First-principles data

Calculations on Te4As3PI4 (P3m1) (+1.6% uniaxial strain along [1-100]) with LDA yield a volume of 29.5 Å³/atom.
With r2SCAN, we obtain for cubic CuIn4 (Pm-3m, no. 221) a volume of 26.1 Å³/atom.
With WC, we obtain for trigonal ordered In0.25Ga0.75P0.5As0.5 (P3m1, no. 156) (at 4 GPa) a volume of 21.9 Å³/atom.
Calculations on HfMo2C2N (P3m1) with r2SCAN yield a volume of 11.2 Å³/atom.
Calculations on monoclinic Ca2AlF8 (C2/m, no. 12) with SevenNet-0 (machine-learned potential) yield a volume of 13.2 Å³/atom.
Calculations on rhombohedral In7As2Sb5 (R3m, no. 160) (+1.5% uniaxial strain along [11-20]) with HSE06 yield a volume of 33.4 Å³/atom.
Calculations on TbSCl (P4/nmm) with PBEsol yield a volume of 20.4 Å³/atom.
With SevenNet-l3i5+D3(BJ) (machine-learned potential), we obtain for tetragonal Rb2NaTiOF5 (I4mm, no. 107) a volume of 15.6 Å³/atom.